First-principles data

We ran HSE06 on CaAl2SiO6 (No. 13) and found that its calculated band gap is 6.60 eV.
We ran HSE06 on beta-CrPO4 (Cmcm) and found that its calculated band gap is 4.32 eV.